DFT results

tetragonal praseodymium silicide Pr5Si3(105) surface (space group I4/mcm, #140) by r2SCAN -> γ_surf 0.99 J/m²
rhombohedral Nd3Pt2 intermetallic (space group R-3, #148), (21-31)-oriented surface by r2SCAN+rVV10 -> γ_surf 1.17 J/m²
monoclinic thallium gold bromide TlAuBr4(100) surface (space group C2/c, #15) by r2SCAN+rVV10 -> γ_surf 0.23 J/m²
orthorhombic LaTeI(001) surface (space group Pmmn, #59) by r2SCAN -> γ_surf 0.03 J/m²
monoclinic titanium niobium carbide TiNb2C3(10-1) surface (space group C2/m, #12) by r2SCAN -> γ_surf 1.65 J/m²
rhombohedral CdIn4P4Se(11-26) surface (space group R3m, #160) by r2SCAN+rVV10 -> γ_surf 0.88 J/m²
orthorhombic tantalum molybdenum carbide Ta2MoC3(001) surface (space group Immm, #71) by r2SCAN -> γ_surf 1.49 J/m²
perovskite YRuO3(010) surface by r2SCAN (remark: may be polar) -> γ_surf 1.72 J/m²
IrAs3 (space group Im-3), (110) surface by r2SCAN -> γ_surf 1.42 J/m²
orthorhombic MgCoNi intermetallic (space group Amm2, #38), (101)-oriented surface by r2SCAN -> γ_surf 1.76 J/m²
trigonal Pt17SiO36(0001) surface (space group P-3m1, #164) by r2SCAN+rVV10 -> γ_surf 0.26 J/m²
Ca2InPN4 (space group I-4), (301) surface by r2SCAN (remark: may be polar) -> γ_surf 1.45 J/m²